Simulation summary

Q: What does r2SCAN+rVV10 give for a neutral scandium vacancy in NiAs-type scandium monotelluride (P63/mmc) (Sc-rich)?
A: The E_form is 0.47 eV.

Q: What does r²SCAN give for La2HfO5 (lanthanum hafnium oxide) (Pnma)?
A: The average volume per atom is 16.4 A^3/atom.

Q: What does r²SCAN give for Sr2Cu6P5 (strontium copper phosphide) (I4/mmm)?
A: The compression modulus is 99 GPa.

Q: What does r2SCAN+U give for ScV2O6 (Cm)?
A: The formation energy from the elements is -2.81 eV per atom.

Task: estimate the r²SCAN result for the Hf-Ni-Au compound HfNi4Au (F-43m).
Answer: crystal density 13.17 g cm⁻³, decomposition energy (negative if stable) -87 meV/atom, atomization energy per atom 5.16 eV per atom and density of states at the Fermi level 0.62 per eV per atom

Q: What does PBEsol give for L12 scandium trialuminide?
A: The average energy of a set of vacancies is 1.30 eV.

Task: estimate the PBEsol result for CdGaSbTe (R3m).
Answer: compression modulus 45 GPa

Q: What does r2SCANh give for Cu16S32Sn7TiZn8 (Cm)?
A: The crystal density is 4.53 g cm⁻³ and the decomposition energy (negative if stable) is 11 meV/atom.

Q: What does r²SCAN give for Ba2Ta15O32 (barium tantalum oxide) (R-3)?
A: The magnetic moment per atom is 0.00 μB per atom.

Task: estimate the r²SCAN result for Sr3Al2O6 (tristrontium aluminate) (R-3c).
Answer: calculated Eg 4.08 eV
Experiment gives Sr3Al2O6 (Pa-3) a band gap of 6.3 eV.

Q: What does r²SCAN give for a (011) slab of beta-thallium(I) orthovanadate (Imm2)?
A: The surface energy per unit area is 0.24 J/m².

Task: estimate the r²SCAN result for In2AlP3 (I-4m2).
Answer: average volume per atom 23.9 A^3/atom

Task: estimate the RPBE result for the (10-11) surface of Ba3ZrTi2O9 (P63/mmc) (slab: large).
Answer: CH3 adsorption energy using the revised PBE functional of Hammer, Hansen and Nørskov 0.30 eV

Task: estimate the r²SCAN result for a (113) slab of TaAlGe (tantalum aluminum germanide) (Fdd2).
Answer: surface energy per unit area 1.97 J/m²

Q: What does r²SCAN give for the W-Al compound W2Al (I4/mcm) (no spin)?
A: The crystal density is 14.34 g cm⁻³, the atomization energy per atom is 6.34 eV per atom and the density of states at the Fermi level is 0.453 per eV per atom.

Q: What does r2SCAN+rVV10 give for Nd6DySe8 (neodymium dysprosium selenide) (Fm-3m)?
A: The average volume per atom is 27.6 A^3/atom.

Q: What does r2SCAN+rVV10 give for the (10-1) surface of Bi4As3S (Pm)?
A: The surface energy per unit area is 0.43 J/m².

Task: estimate the r²SCAN result for a (31-1) slab of Pd-Ag-Au compound PdAg2Au2 (C2/m) (slab: large).
Answer: meta-GGA (r2SCAN) adsorption energy for *H -0.16 eV, meta-GGA (r2SCAN) adsorption energy for *S -0.686 eV and r2SCAN adsorption energy of H relative to that of S 0.53 eV

Q: What does r²SCAN give for PrMnO4 (praseodymium manganese oxide) (P21/c) (remark: 4f moments left out; the magnetic order is undecided)?
A: The largest local moment is 1.46 Bohr magnetons, the volume magnetization μ0M is 0.29 T and the lowest energy among non-FM spin configurations, referenced to FM is -1 meV per magnetic atom.

Q: What does r²SCAN give for KCuO (I4/mmm)?
A: The crystal density is 3.36 g cm⁻³, the decomposition energy (negative if stable) is -60 meV/atom and the atomization energy per atom is 3.62 eV per atom.
In the lab, KCuO (KAgO type, I-4m2) shows a density of 3.32 g/cm³ (X-ray density).

Q: What does r2SCANh give for α-BiB3O6 (C2)?
A: The formation energy from the elements is -2.31 eV per atom.

Task: estimate the the study of adsorption in HSE06 (starting from r2SCAN's structures) result for a (111) slab of Ca6Al2O (calcium aluminum oxide) (C2/m).
Answer: hybrid-DFT (HSE06) adsorption energy for *F -2.90 eV

Task: estimate the r²SCAN result for a (001) slab of Cu15Ge8S32TlZn8 (P-4).
Answer: surface energy per unit area 0.43 J/m²

Task: estimate the the study of adsorption in HSE06 (starting from r2SCAN's structures) result for a (0001) slab of MgZrO3 (magnesium zirconate) (R-3).
Answer: hybrid-DFT (HSE06) adsorption energy for *F 2.02 eV